DFT results

HSE06 gives HfNb2O4 (I41/amd) (remark: doubtful: this method may have relaxed the cell to another structure than the given one) an E<sub>form</sub> of -2.26 eV/atom.
MACE-MPA-0 (machine-learned potential) gives InLaCuGa<sub>2</sub> (I-4m2) an E<sub>form</sub> of -0.45 eV/atom.
HSE06 predicts that ScV<sub>5</sub> (Cmmm) has an E<sub>form</sub> of 0.19 eV/atom.
PET-MAD-S 1.6 (machine-learned potential) gives Ga<sub>2</sub>C (P6<sub>3</sub>/mmc) an E<sub>form</sub> of 0.42 eV/atom.
r2SCAN gives Sc2Te (I4/mmm) an E<sub>form</sub> of -0.89 eV/atom.
RPA@r²SCAN predicts that Y<sub>2</sub>CF<sub>2</sub> (P-3m1) has an E<sub>form</sub> of -2.66 eV/atom.
MS-B86bl gives AuLi<sub>4</sub> (I4/mmm) an E<sub>form</sub> of -0.26 eV/atom.
LDA predicts that LiAgAl<sub>2</sub>Te<sub>4</sub> (I-4) has an E<sub>form</sub> of -0.49 eV/atom.
PET-MAD-S 1.6 (machine-learned potential) gives NbRh<sub>2</sub>Al (Fm-3m) an E<sub>form</sub> of -0.68 eV/atom.
LDA gives ordered CsBaAs<sub>0.5</sub>Sb<sub>0.5</sub> (P4mm) an E<sub>form</sub> of -0.78 eV/atom.
r2SCAN predicts that Ti<sub>3</sub>W<sub>2</sub>Ru (P4/mmm) has an E<sub>form</sub> of -0.21 eV/atom.
r²SCAN+D3(BJ)+SOC predicts that Hf<sub>3</sub>STe<sub>2</sub>Se<sub>3</sub> (P1) (remark: doubtful: it includes the strain energy of another functional's geometry) has an E<sub>form</sub> of -1.41 eV/atom.
LAK predicts that Pt7Cu (Fm-3m) (remark: doubtful: it includes the strain energy of another functional's geometry) has an E<sub>form</sub> of -0.07 eV/atom.
PBEsol gives Zr<sub>4</sub>P<sub>3</sub>N (Pm-3m) an E<sub>form</sub> of -1.31 eV/atom.
LDA predicts that Y3NbRu4 (P4/mmm) has an E<sub>form</sub> of -0.30 eV/atom.
vdW-DF3-opt2 predicts that ordered Rb<sub>2</sub>Te<sub>0.5</sub>Se<sub>0.5</sub> (P4/mmm) has an E<sub>form</sub> of -1.08 eV/atom.